DFT results

r²SCAN+SOC run on In3La12Mg in P4/mmm, No. 123, neutral La vacancy defect (v_La) (site 4 of 5), 32-site supercell, all Δμ = 0 relative to the elemental phases (remark: doubtful: it includes the strain energy of another functional's geometry) finished: E_form = 1.29 eV